First-principles data

optB88-vdW//rev-vdW-DF2 gives CH₃OH adsorbate on Ru(10-15) predosed with 1.2 dmbd per square nanometre (1.69 nm² cell, dmbd: 2,3-dimethylbutadiene) (remark: the same calculation in rev-vdW-DF2 missed its lab check on clean surfaces) an adsorption energy (negative if bound) of -0.99 eV.